Computed values

We ran GFN1-xTB (tight binding) on CuPt-ordered Ga2PAs (with the lattice vectors of Al2PAs) and found that its Hill shear modulus is 37.90 GPa, its Young's modulus (Voigt–Reuss–Hill average) is 99.99 GPa, its elastic stiffness c11 is 150.8 GPa, its elastic stiffness c12 is 67.29 GPa, its elastic stiffness c13 is 58.76 GPa and its elastic stiffness c33 is 158.2 GPa.

We ran PBE+U on HfGeO4 [P-4m2] (remark: doubtful: the cell is unstable against strain in DFT) and found that its elastic stiffness c11 is 232.1 GPa, its elastic stiffness c12 is 254.5 GPa, its elastic stiffness c13 is 73.68 GPa, its elastic stiffness c33 is 170.1 GPa and its elastic stiffness c44 is -513.4 GPa.

We ran PET-OMat-S (machine-learned potential) on B27 titanium monosilicide (biaxially strained by -1.5% in the (001) plane) and found that its atomic volume is 14.6 Å³ per atom.

We ran DFT-PBEsol on SnGeSe2 [R-3m, #166] (ε_[11-20] = +1.2%, uniaxial) and found that its length of lattice vector c is 19.92 Å, its mass density is 6.050 g/cm³, its avg. NN distance rNN is 2.843 Å, its shortest Se nearest-neighbour distance is 2.808 Å, its longest Se–neighbour distance in the first coordination sphere is 2.957 Å and its strain averaged over the two transverse directions is -0.348 %.

We ran DFT-PBE on Na3As-type rubidium arsenide [P63/mmc, #194] (+2% biaxial strain parallel to (0001), zero out-of-plane strain) and found that its avg. NN distance rNN is 3.577 Å, its shortest Rb nearest-neighbour distance is 3.557 Å and its longest Rb–neighbour distance in the first coordination sphere is 4.096 Å.

When PdNiIn3 [P3m1] (+0.75% uniaxial strain along [11-20]) is calculated with DFT-PBEsol, the length of lattice vector a is 4.436 Å, the length of lattice vector c is 5.419 Å, the mass density is 9.113 g/cm³, the avg. NN distance rNN is 2.676 Å, the shortest Ni nearest-neighbour distance is 2.639 Å and the longest Ni–neighbour distance in the first coordination sphere is 3.022 Å.

We ran mBJ on CuAuLi4Sb2 [R3m, #160] and found that its calculated bandgap is 0.33 eV.

We ran DFT-PBE on cubic barium zirconate [Pm-3m, #221] and found that its mass density is 6.042 g/cm³, its avg. NN distance rNN is 2.293 Å, its length of lattice vector a is 4.236 Å and its average Zr-site bond length (6 nearest neighbors) is 2.118 Å. In experiments on BaZrO3 (Pm-3m), the density is 6.26 g/cm³ (pycnometry) and a = 4.182 Å (cubic perovskite).